formula & symmetry & functional & D_calc [g/cc] & E_coh [eV atom⁻¹] & density of states at the Fermi energy [per eV per atom] \\
\hline
MgMnPd₂ & Pmma & r2SCAN & 7.85 & 3.81 & 0.308 \\